Ir2Te3 (R-3c) by DFT (r2SCAN) => calculated band gap with SOC 0.00 eV
FeRh6Pt (P4/mmm) by DFT (r2SCAN) => calculated band gap with SOC 0.00 eV
In2Bi3 (P1) by hybrid DFT (HSE06) => calculated band gap with SOC 0.00 eV
Y2Ir4Ga3Ge (P-4m2) by DFT (r2SCAN) => calculated band gap with SOC 0.00 eV
CaMg5Pt2 (Immm) by DFT (r2SCAN) => calculated band gap with SOC 0.00 eV
ScPd2Bi (Fm-3m) by hybrid DFT (HSE06) => calculated band gap with SOC 0.00 eV
Rh3Sn7 (Im-3m) by DFT (r2SCAN) => calculated band gap with SOC 0.00 eV
Ca2Au2SbP (P3m1) by DFT (r2SCAN) => calculated band gap with SOC 0.00 eV